Simulation summary

[r²SCAN] V2Rb2Br5Cl in No. 38 (remark: not the ground state; doubtful: the reference from which the result counts may be unsound): energy of mixing from RbVBr3 and RbVCl3 in the P63/mmc structure = -7.132 meV/atom